Calculated properties

α-quartz SiO2 in P3221, Y on Si's site
functional: r2SCAN with HSE06 band edges + a polaron self-interaction correction
remark: a charge may not be stable; such peaks were too low in GaN; this method missed its lab check on levels
vertical emission energy for radiative electron capture by the 0 state: 2.58 eV

tetragonal O₃PbTi, point defect As_{Pb}
functional: r2SCAN with HSE06 band edges
remark: such peaks were too low in GaN; this method missed its lab check on levels
emission maximum assuming radiative hole capture by a center of charge 0: 2.22 eV

2H-MoTe₂, point defect Ti_{Mo}
functional: r2SCAN+rVV10 with HSE06 band edges
remark: such peaks were too low in GaN; this method missed its lab check on levels
emission maximum assuming radiative hole capture by a center of charge -2: 0.68 eV

hexagonal La₂O₃, point defect N_{O}, on the 1a site with 6 La + 6 O neighbours at a mean 2.94 Å
functional: r2SCAN with HSE06 band edges
remark: such peaks were too low in GaN; this method missed its lab check on levels
vertical emission energy for radiative electron capture by the 0 state: 2.19 eV

beta-Ga₂O₃ in C2/m, no. 12, point defect Cuᵢ
functional: r2SCAN with HSE06 band edges
remark: a lower state may be missing; such peaks were too low in GaN
vertical emission energy for radiative electron capture by the +2 state: 1.83 eV

GaSb, point defect Taᵢ
functional: r2SCAN+rVV10 with HSE06 band edges
remark: an unsure finite-size correction; a lower state may be missing; such peaks were too low in GaN
emission maximum assuming radiative hole capture by a center of charge +1: 0.27 eV

cubic O₃Y₂, point defect Ta_{Y}, on the 24d site with 6 O neighbours at a mean 2.28 Å
functional: r2SCAN with HSE06 band edges
remark: such peaks were too low in GaN
emission maximum assuming radiative hole capture by a center of charge 0: 3.16 eV

monoclinic O₂Zr in P2₁/c, no. 14, point defect Re_{Zr}
functional: r2SCAN with HSE06 band edges
remark: such peaks were too low in GaN
emission maximum assuming radiative hole capture by a center of charge 0: 1.79 eV

α-GeTe in R3m, Ti on Ge's site
functional: r2SCAN+rVV10 with HSE06 band edges
remark: such peaks were too low in GaN; this method missed its lab check on levels
vertical emission energy for radiative electron capture by the +1 state: 0.29 eV

B-O₅Ta₂, point defect Mo_{Ta}
functional: r2SCAN with HSE06 band edges
remark: such peaks were too low in GaN
emission maximum assuming radiative hole capture by a center of charge 0: 2.12 eV

alpha-quartz GeO₂ in P3₁21, no. 152, point defect Sb_{Ge}
functional: r2SCAN with HSE06 band edges
remark: such peaks were too low in GaN; this method missed its lab check on levels
emission maximum assuming radiative hole capture by a center of charge -1: 1.72 eV

GaInO₄Zn in R3m, no. 160, point defect Pb_{Zn}
functional: r2SCAN with HSE06 band edges
remark: such peaks were too low in GaN
emission maximum assuming radiative hole capture by a center of charge +1: 1.07 eV

alpha-BeO, point defect As_{O}
functional: r2SCAN with HSE06 band edges
remark: such peaks were too low in GaN; this method missed its lab check on levels
emission maximum assuming radiative hole capture by a center of charge -1: 3.70 eV

α-N₄Si₃, point defect P_{N}, on the 6c site with 3 Si neighbours at a mean 1.73 Å
functional: r2SCAN with HSE06 band edges
remark: such peaks were too low in GaN
emission maximum assuming radiative hole capture by a center of charge -2: 3.22 eV

CuAu-ordered AlAs₂Ga, point defect Sb_{Ga}, an ordered alloy
functional: r2SCAN with HSE06 band edges
remark: such peaks were too low in GaN
vertical emission energy for radiative electron capture by the +2 state: 0.92 eV

rhombohedral FOY, point defect Ruᵢ
functional: r2SCAN with HSE06 band edges
remark: a lower state may be missing; such peaks were too low in GaN
emission maximum assuming radiative hole capture by a center of charge +1: 2.47 eV

zircon (O₄SiZr), point defect Sn_{Zr}
functional: r2SCAN with HSE06 band edges
remark: such peaks were too low in GaN
emission maximum assuming radiative hole capture by a center of charge -2: 3.92 eV

Ge, point defect Znᵢ
functional: r2SCAN with HSE06 band edges
remark: an unsure finite-size correction; a lower state may be missing; such peaks were too low in GaN; this method missed its lab check on levels
vertical emission energy for radiative electron capture by the +1 state: 0.33 eV

wurtzite CdS in P63mc, Ge on S's site
functional: r2SCAN+rVV10 with HSE06 band edges
remark: a charge may not be stable; such peaks were too low in GaN
vertical emission energy for radiative electron capture by the +1 state: 0.72 eV

4H-SiC in P63mc, Pd on C's site, on the 2b site with 4 Si neighbours at a mean 1.88 Å
functional: r2SCAN with HSE06 band edges
remark: such peaks were too low in GaN
emission maximum assuming radiative hole capture by a center of charge +1: 1.13 eV

h-BN in P6₃/mmc, no. 194, point defect Tiᵢ
functional: r2SCAN+rVV10 with HSE06 band edges
remark: a lower state may be missing; such peaks were too low in GaN
emission maximum assuming radiative hole capture by a center of charge 0: 3.40 eV

zinc-blende InP in F-43m, interstitial Cr
functional: r2SCAN+rVV10 with HSE06 band edges
remark: a lower state may be missing; a charge may not be stable; such peaks were too low in GaN
vertical emission energy for radiative electron capture by the +2 state: 1.08 eV

2H-WS2 in P63/mmc, Ge on S's site
functional: r2SCAN+rVV10 with HSE06 band edges
remark: such peaks were too low in GaN
emission maximum assuming radiative hole capture by a center of charge -2: 0.93 eV

N₂OSi₂ in Cmc2₁, no. 36, point defect Sn_{Si}
functional: r2SCAN with HSE06 band edges
remark: such peaks were too low in GaN
emission maximum assuming radiative hole capture by a center of charge -2: 2.58 eV